Task: estimate the r2SCAN meta-GGA result for BaSn$_2$S$_4$ [C2, #5].
Answer: calculated lowest direct bandgap 1.84 eV

Q: What does HSE06 hybrid DFT give for CoFeO(PO$_4$) [C2/c, #15]?
A: The calculated lowest direct bandgap is 2.78 eV and the density is 4.25 g/cm³.

Task: estimate the r2SCANh result for Li$_4$NCl [R$\bar{3}$m, #166].
Answer: calculated lowest direct bandgap 3.15 eV, density 1.73 g/cm³ and energy above the lowest-energy combination of other phases -7 meV/atom

Experimentally, ZrI2 (α (β-MoTe2 type), P21/m) has a band gap of 0.1 eV (approximate, electrical).
Task: estimate the HSE06 hybrid DFT result for ZrI$_2$ [P2$_1$/m, #11].
Answer: calculated lowest direct bandgap 0.85 eV and density 5.23 g/cm³